Q: What does r2SCAN+SOC give for Pb substituting for Al (next to 1 Au and 3 Ge) in CaAuAl4Ge2 [R-3m] (1 in 16)?
A: The density of states N(E) averaged over approximately E_F ± 0.4 eV is 0.169 states/eV per atom.

Task: estimate the PBEsol result for Ba4Bi2O(100) surface [I4mm, no. 107] (5.2 Å thin film).
Answer: valence band maximum below the vacuum level 2.29 eV

Task: estimate the LDA result for Pb2Cd2SnSe5(11-20) surface [R-3m, no. 166] (4.2 Å thin film) (remark: doubtful: it includes the strain energy of another functional's geometry).
Answer: E_surf 0.38 J/m^2

Task: estimate the r2SCAN result for NiSn2(010) surface [Pnma, no. 62] (4.0 Å thin film).
Answer: ⟨d_NN⟩ 2.504 Å, separation of the film's two opposite outermost atomic planes 2.335 Å and minimum nearest-neighbour distance 2.422 Å

Task: estimate the HSEsol result for InAlB4N6 [P3m1, no. 156].
Answer: calculated largest gap near E_F 1.130 eV and calculated gap between the highest occupied and lowest unoccupied levels 1.130 eV

Q: What does BLYP give for Al_Zn (next to 3 S and 1 Te) in Zn4SSeTe2 [R3m, no. 160] (1 of 16 replaced) (remark: doubtful: it includes the strain energy of another functional's geometry)?
A: The energy of substitution is 0.23 eV.

Q: What does rev-vdW-DF2 give for Ti2Nb2CN3(110) surface [P4mm, no. 99] (10.8 Å thin film)?
A: The density of states N(E) averaged over approximately E_F ± 0.2 eV is 0.419 states/eV per atom.

Q: What does PBEsol give for MnIr2Al3 [P4/mmm]?
A: The frequency of the lowest Γ-point optical mode (negative values denote imaginary frequencies) is 98.99 1/cm.

Q: What does HSE06 give for Ag2CuNTe4 [P-421m, no. 113]?
A: The E_f is 0.31 eV atom⁻¹.

Q: What does r2SCAN give for neutral V_Tl in Tl2Au4S3 [Pmmn, no. 59] (supercell size: 36 atoms, reference: pure elements)?
A: The formation energy is 1.73 eV.

Q: What does r2SCAN-L give for neutral Si_Mg in MgNiSi3 [I4mm, no. 107] (25-atom supercell)?
A: The density of states N(E) averaged over approximately E_F ± 0.4 eV is 0.288 states/eV per atom.

Task: estimate the r2SCAN result for neutral V_Sn (next to 2 Si and 2 Sn) in ordered Sn0.5Ge0.125Si0.375 [P1, no. 1] (32-atom supercell).
Answer: density of states N(E) averaged over approximately E_F ± 0.4 eV 0.173 states/eV per atom

Task: estimate the HSE06 result for InSnBi [F-43m, no. 216].
Answer: density of states N(E) averaged over approximately E_F ± 0.4 eV 0.337 states/eV per atom

Q: What does r2SCAN give for NiCu4Al5 [P4/mmm, no. 123]?
A: The E_f is -0.30 eV atom⁻¹.

Task: estimate the LDA result for Zn2In3(100) surface [P4/mbm, no. 127] (7.2 Å thin film) (remark: doubtful).
Answer: workfunction 4.25 eV

Task: estimate the r2SCAN+D3(BJ) result for Sb_Se (site 5 of 7) in TiPt4S3Se7 [Cm, no. 8] (7.14% Sb substitution).
Answer: a-axis length 12.49 Å, b-axis lattice constant 3.648 Å, c 13.57 Å, avg. dopant–NN distance (3 neighbors) 2.660 Å and volume change per atom -0.883 %

Task: estimate the PET-MAD-S 1.6 (machine-learned potential) result for ScPtIn2(001) surface [Cmcm, no. 63] (3.8 Å thin film).
Answer: E_surf 1.26 J/m^2

Q: What does PBEsol give for the (11-20) surface of Sr2PtAl [R3m] (4.3 Å film)?
A: The E_surf is 0.64 J/m^2.

Task: estimate the rVV10 result for Be_Si in orthorhombic silicon(IV) selenide (1 of 12 replaced).
Answer: energy of substitution 1.25 eV

Q: What does PBEsol give for Fe5Pt4Ni(110) surface [Pmmm, no. 47] (8.6 Å thin film)?
A: The density of states N(E) averaged over approximately E_F ± 0.2 eV is 0.911 states/eV per atom, the spin polarization around the Fermi energy is -54.36 % and the maximum atom-resolved spin moment is 3.067 μ_B.

Task: estimate the HSE12 result for O_N (next to 3 Cr and 3 Ti) in TiMo2CrN4 [Cm, no. 8] (1 of 16 replaced) (remark: doubtful: the cells may differ in a second way, such as a distortion that only some of them made, so their differences needn't come from the stated change).
Answer: total magnetic moment per cell 0.667 μ_B and maximum atom-resolved spin moment 2.489 μ_B

Task: estimate the r2SCAN result for neutral H_i in Zr3ZnIn2 [P4/mmm, no. 123] (24-atom supercell).
Answer: density of states N(E) averaged over approximately E_F ± 0.4 eV 0.632 states/eV per atom

Task: estimate the r2SCAN result for YbNiGa(001) surface [Pnma, no. 62] (14.7 Å thin film).
Answer: ⟨d_NN⟩ 2.567 Å, separation of the film's two opposite outermost atomic planes 13.48 Å and minimum nearest-neighbour distance 2.359 Å

Task: estimate the HSE06 result for TaWMoSi6 [I4mm, no. 107].
Answer: calculated bandgap 0.00 eV

Q: What does mBEEF give for neutral V_Cu in AuCu2InS4 [I-42m, no. 121] (supercell size: 32 atoms, reference: pure elements) (remark: doubtful: it includes the strain energy of another functional's geometry)?
A: The formation energy is 1.59 eV.

Task: estimate the SevenNet-0 (machine-learned potential) result for La6RhCo [R-3, no. 148].
Answer: elastic stiffness coefficient c44 5.81 GPa, Poisson's ratio (Voigt–Reuss–Hill average) 0.424, longitudinal sound velocity v_l (polycrystalline) 2.545 km s⁻¹, transverse wave speed c_T in a polycrystalline solid 0.925 km s⁻¹ and θ_D from elastic constants 98.07 K

Q: What does PBEsol give for Zr substituting for Sc (site 1 of 3) in MgSc3Pt2 [Pmc21] (1 in 12)?
A: The energy of substitution is 0.33 eV.

Task: estimate the HSE06 result for a (100)-oriented slab of ZrCoPt2 (~8 Å thick ({110} of the parent tetragonal lattice), outermost Co replaced by Ir).
Answer: density of states N(E) averaged over approximately E_F ± 0.2 eV 0.454 states/eV per atom, spin polarization around the Fermi energy -28.80 % and maximum atom-resolved spin moment 2.204 μ_B

Q: What does LDA give for IrCo2Ni(11-20) surface [P-6m2, no. 187] (7.8 Å thin film)?
A: The density of states N(E) averaged over approximately E_F ± 0.2 eV is 1.693 states/eV per atom, the spin polarization around the Fermi energy is -47.22 % and the maximum atom-resolved spin moment is 1.887 μ_B.

Q: What does r2SCAN+D3(BJ) give for Sn_As (site 4 of 4) in In2Ga3AlAs6 [Pmm2, no. 25] (1 of 12 replaced) (remark: doubtful: it includes the strain energy of another functional's geometry)?
A: The energy of substitution is 1.61 eV.

Q: What does HSE06 give for PtNi2Si4(11-20) surface [R-3m, no. 166] (3.7 Å thin film)?
A: The workfunction is 5.19 eV.

Task: estimate the r2SCAN result for neutral Kr_i in ZrPd12Bi3 [P4/mmm, no. 123] (32-atom supercell) (remark: doubtful: the average over energy may be far from the value at the Fermi level itself, and can even change the other way).
Answer: density of states N(E) averaged over approximately E_F ± 0.4 eV 0.422 states/eV per atom